| crystal | space group | case | functional | remark | result |
|---|---|---|---|---|---|
| monoclinic hafnium oxide | - | (Ca(Hf)–W(Hf)) defect complex, charge -1, spin 1/2, about C1 symmetry, nucleus: O with 1 W at 1.91 Å, 1 Hf at 2.03 Å and 1 Ca at 2.22 Å, 1.91 Å from the atom with the most spin | DD-PBE0 on HSE06 geometries | - | a_iso(¹⁷O) 1.85 MHz; anisotropic ¹⁷O hyperfine coupling constant b (A∥ = a + 2b) -4.49 MHz; N↑ − N↓ in the atom's Voronoi cell 0.026 electrons |
| alpha-alumina | R-3c | (F(O)–Hf(Al)) defect complex, charge -1, spin 1/2, about C1 symmetry, nucleus: O with 4 Al at 1.87 to 2.01 Å, 3.32 Å from the atom with the most spin | PBEsol on HSE06 geometries | - | a_iso(¹⁷O) -45.7 MHz; anisotropic ¹⁷O hyperfine coupling constant b (A∥ = a + 2b) -6.03 MHz; ¹⁷O NQCC 2.32 MHz; N↑ − N↓ in the atom's Voronoi cell 0.062 electrons |
| monoclinic zirconia | P21/c | (Al(Zr)–F(O)) defect complex, charge +1, spin 1/2, on the O site with 3 Zr at a mean 2.09 Å, about C1 symmetry, nucleus: O with 4 Zr at 2.15 to 2.32 Å, 2.55 Å from the atom with the most spin | PBEsol on HSE06 geometries | a lower, rearranged state exists | a_iso(¹⁷O) -4.74 MHz; anisotropic ¹⁷O hyperfine coupling constant b (A∥ = a + 2b) -4.86 MHz; ¹⁷O NQCC -0.89 MHz; N↑ − N↓ in the atom's Voronoi cell 0.029 electrons |
| HZO | Pc | (F(O)–N(O)) defect complex, polar orthorhombic phase, Hf and Zr in alternate (001) planes, charge +1, spin 1/2, on the O site with 1 Hf and 2 Zr at a mean 2.11 Å and the O site with 2 Hf and 1 Zr at a mean 2.11 Å, about C1 symmetry, nucleus: O with 2 Zr at 2.03 to 2.14 Å and 1 Hf at 2.14 Å, 2.82 Å from the atom with the most spin | hybrid DFT (HSE06) | this charge is never the stable one | a_iso(¹⁷O) -9.31 MHz; anisotropic ¹⁷O hyperfine coupling constant b (A∥ = a + 2b) -4.02 MHz; ¹⁷O NQCC 1.77 MHz; quadrupolar asymmetry parameter η_Q 0.89; N↑ − N↓ in the atom's Voronoi cell 0.022 electrons; s-orbital spin population in the atom's PAW sphere 0.001 electrons |
| α-quartz silica | P3221 | (Al(Si)–Sn(Si)) defect complex, charge +1, spin 1, about C1 symmetry, nucleus: O with 2 Si at 1.59 to 1.64 Å, 4.72 Å from the atom with the most spin | PBEsol on HSE06 geometries | HSE06, which gave the structure, may spread the hole too far | a_iso(¹⁷O) -3.81 MHz; anisotropic ¹⁷O hyperfine coupling constant b (A∥ = a + 2b) -7.61 MHz; ¹⁷O NQCC -4.27 MHz; N↑ − N↓ in the atom's Voronoi cell 0.093 electrons |
| β-Ga2O3 | C2/m | Li on Ga's site next to Zr on Ga's site, charge 0, spin 1/2, on the Ga site with 4 O at a mean 1.84 Å and the Ga site with 6 O at a mean 2.00 Å, about C1 symmetry, nucleus: O with 2 Ga at 1.89 to 2.00 Å and 1 Li at 1.94 Å, with the most spin | PBEsol on HSE06 geometries | - | a_iso(¹⁷O) -31.8 MHz; anisotropic ¹⁷O hyperfine coupling constant b (A∥ = a + 2b) -92.8 MHz; ¹⁷O NQCC -7.53 MHz; N↑ − N↓ in the atom's Voronoi cell 0.612 electrons |